Simulation summary

[hybrid DFT (HSE06)] tetragonal SrTiO₃, Co_Ti, charge -1, spin 2, about C1 symmetry, nucleus: Co with 6 O at 1.85 to 2.03 Å, part of the defect and with the most spin (remark: not checked against measurements; the ground state is unsure; some of the distortion may be the host's own): ⁵⁹Co nuclear quadrupole coupling constant = 175 MHz, nuclear quadrupole coupling asymmetry η = 0.01